Within PBEsol, hexagonal RbKHgP (P6$_3$mc) (fixed RbKNaP cell) is found to have an average nearest-neighbor distance ⟨d$_{NN}$⟩ of 3.223 Å and a mean Hg-site bond distance (CN = 3) of 3.020 Å.
hexagonal La2O3 (P-3m1) (+3% uniaxial strain along [11-20], other dimensions held) was studied in r2SCAN, where its average nearest-neighbor distance ⟨d$_{NN}$⟩ equals 2.458 Å, its shortest center-to-vertex distance in the La coordination polyhedron equals 2.395 Å and its maximum distance from La to its first-shell neighbors equals 2.785 Å.
tetragonal Ga$_2$NAs (P$\bar{4}$m2) ([110], [001] shear strain component = +3%) was studied in r2SCAN, where its average nearest-neighbor distance ⟨d$_{NN}$⟩ equals 2.158 Å, its shortest center-to-vertex distance in the Ga coordination polyhedron equals 2.023 Å and its maximum distance from Ga to its first-shell neighbors equals 2.374 Å.
Within r2SCAN+D3(BJ), rhombohedral In$_2$Sb$_2$S$_3$Se$_3$ (R3m) ((0001) in-plane biaxial strain of +2%, no out-of-plane cell relaxation) is found to have an average nearest-neighbor distance ⟨d$_{NN}$⟩ of 2.704 Å, a shortest center-to-vertex distance in the Sb coordination polyhedron of 2.673 Å and a maximum distance from Sb to its first-shell neighbors of 2.999 Å.
Within r2SCAN, beta-Ga2Se3 (Cc) (+4.5% biaxial strain in the (010) plane, other dimensions held) is found to have an average nearest-neighbor distance ⟨d$_{NN}$⟩ of 2.405 Å, a shortest center-to-vertex distance in the Se coordination polyhedron of 2.354 Å and a maximum distance from Se to its first-shell neighbors of 2.532 Å.
orthorhombic SiSn (Fmmm) ((010) in-plane biaxial strain of +1.6%, no out-of-plane cell relaxation) was studied in r2SCAN, where its average nearest-neighbor distance ⟨d$_{NN}$⟩ equals 2.551 Å, its shortest center-to-vertex distance in the Si coordination polyhedron equals 2.453 Å and its maximum distance from Si to its first-shell neighbors equals 2.648 Å.
Within r2SCAN, rhombohedral Mg$_2$CdZn$_2$Se$_5$ (R3m) ((0001) in-plane biaxial strain of +1.5%, no out-of-plane cell relaxation) is found to have an average nearest-neighbor distance ⟨d$_{NN}$⟩ of 2.536 Å, a shortest center-to-vertex distance in the Se coordination polyhedron of 2.463 Å and a maximum distance from Se to its first-shell neighbors of 2.662 Å.
tetragonal Nb$_4$Rh$_4$Ga$_2$BiSb (I$\bar{4}$) (fixed Nb$_4$Co$_4$Ga$_2$BiSb cell) was studied in HSE06, where its average nearest-neighbor distance ⟨d$_{NN}$⟩ equals 2.470 Å and its mean Rh-site bond distance (CN = 8) equals 2.517 Å.
rock-salt SnTe (Fm$\bar{3}$m) ((111) in-plane biaxial strain of +2%, no out-of-plane cell relaxation) was studied in PBEsol, where its average nearest-neighbor distance ⟨d$_{NN}$⟩ equals 3.177 Å, its shortest center-to-vertex distance in the Sn coordination polyhedron equals 3.177 Å and its maximum distance from Sn to its first-shell neighbors equals 3.177 Å.
Within r2SCAN, wurtzite ZnS (P63mc) (+3% shear strain between [0001] and [11-20]) is found to have an average nearest-neighbor distance ⟨d$_{NN}$⟩ of 2.330 Å, a shortest center-to-vertex distance in the Zn coordination polyhedron of 2.330 Å and a maximum distance from Zn to its first-shell neighbors of 2.339 Å.
CdI2-type HfSe$_2$ (+2% uniaxial deformation along [0001], cell otherwise fixed) was studied in r2SCAN+D3(BJ), where its average nearest-neighbor distance ⟨d$_{NN}$⟩ equals 2.664 Å, its shortest center-to-vertex distance in the Se coordination polyhedron equals 2.664 Å and its maximum distance from Se to its first-shell neighbors equals 2.664 Å.
trigonal ScAlN$_2$ (P3m1) ((11$\bar{2}$0) in-plane biaxial strain of +2%, no out-of-plane cell relaxation) was studied in r2SCAN, where its average nearest-neighbor distance ⟨d$_{NN}$⟩ equals 1.960 Å, its shortest center-to-vertex distance in the Al coordination polyhedron equals 1.895 Å and its maximum distance from Al to its first-shell neighbors equals 2.022 Å.
rhombohedral Ga$_3$AlP$_4$ (R3m) (-2.4% uniaxial deformation along [0001], cell otherwise fixed) was studied in PBEsol, where its average nearest-neighbor distance ⟨d$_{NN}$⟩ equals 2.326 Å, its shortest center-to-vertex distance in the Al coordination polyhedron equals 2.330 Å and its maximum distance from Al to its first-shell neighbors equals 2.343 Å.
coesite (SiO2) (C2/c) (+2.4% biaxial strain in the (100) plane, other dimensions held) was studied in r2SCAN, where its average nearest-neighbor distance ⟨d$_{NN}$⟩ equals 1.624 Å, its shortest center-to-vertex distance in the Si coordination polyhedron equals 1.622 Å and its maximum distance from Si to its first-shell neighbors equals 1.632 Å.
trigonal CsCdYF$_6$ (P312) (fixed RbCdYF$_6$ cell) was studied in r2SCAN, where its average nearest-neighbor distance ⟨d$_{NN}$⟩ equals 2.258 Å and its mean Cs-site bond distance (CN = 6) equals 2.910 Å.
Within r2SCAN, rhombohedral V$_2$CAl (R$\bar{3}$m) (fixed V$_2$CSn cell) is found to have an average nearest-neighbor distance ⟨d$_{NN}$⟩ of 2.266 Å and a mean Al-site bond distance (CN = 12) of 3.004 Å.
orthorhombic YLuO$_3$ (Pnma) ((001) in-plane biaxial strain of +4.5%, no out-of-plane cell relaxation) was studied in r2SCAN, where its average nearest-neighbor distance ⟨d$_{NN}$⟩ equals 2.226 Å, its shortest center-to-vertex distance in the Y coordination polyhedron equals 2.245 Å and its maximum distance from Y to its first-shell neighbors equals 2.637 Å.
Within r2SCAN, hexagonal NbPdAl (P6$_3$/mmc) (fixed NbPdGa cell) is found to have an average nearest-neighbor distance ⟨d$_{NN}$⟩ of 2.627 Å and a mean Al-site bond distance (CN = 11) of 2.787 Å.
orthorhombic Ti$_2$VSi$_3$ (Amm2) ((100) in-plane biaxial strain of +1.6%, no out-of-plane cell relaxation) was studied in r2SCAN, where its average nearest-neighbor distance ⟨d$_{NN}$⟩ equals 2.613 Å, its shortest center-to-vertex distance in the Ti coordination polyhedron equals 2.606 Å and its maximum distance from Ti to its first-shell neighbors equals 2.971 Å.
Within r2SCAN, hexagonal Zr$_3$Ag$_2$AuAl$_3$ (P$\bar{6}$2m) (fixed Zr$_3$Rh$_2$AuAl$_3$ cell) is found to have an average nearest-neighbor distance ⟨d$_{NN}$⟩ of 2.701 Å and a mean Ag-site bond distance (CN = 9) of 2.791 Å.
Sn3Se2Te (P21/m) (on the lattice of Pb3Se2Te) was studied in r2SCAN, where its average nearest-neighbor distance ⟨d$_{NN}$⟩ equals 2.889 Å and its mean Sn-site bond distance (CN = 6) equals 3.153 Å.
Within PBEsol, hexagonal BaCuSn (P$\bar{6}$m2) (fixed BaAuSn cell) is found to have an average nearest-neighbor distance ⟨d$_{NN}$⟩ of 3.050 Å and a mean Cu-site bond distance (CN = 3) of 2.805 Å.
Within HSE06, monoclinic Ba$_3$SrC$_8$ (C2) ([100], [010] shear strain component = +1.8%) is found to have an average nearest-neighbor distance ⟨d$_{NN}$⟩ of 1.797 Å, a shortest center-to-vertex distance in the C coordination polyhedron of 1.249 Å and a maximum distance from C to its first-shell neighbors of 1.251 Å.
rhombohedral Hf$_2$GaC (R$\bar{3}$m) (+1.5% uniaxial deformation along [11$\bar{2}$0], cell otherwise fixed) was studied in r2SCAN, where its average nearest-neighbor distance ⟨d$_{NN}$⟩ equals 2.428 Å, its shortest center-to-vertex distance in the Hf coordination polyhedron equals 2.266 Å and its maximum distance from Hf to its first-shell neighbors equals 2.285 Å.